Simulation summary

* ordered In$_{0.25}$Al$_{0.75}$Sb (space group I-42m, no. 121), -1% biaxial strain in the (100) plane: r2SCAN static dielectric constant ε$_{0}$ 12.5